{"compound": "TiSi2", "space_group": "Cmcm", "system": "Be on Ti's site", "method": "r²SCAN", "Be Bader charge [e]": 1.51, "Be site moment, m(Be) [μB]": 0, "V_rel [Å^3]": 0.5, "shortest beryllium-silicon distance [angstrom]": 2.20, "shortest beryllium-titanium distance [angstrom]": 2.74}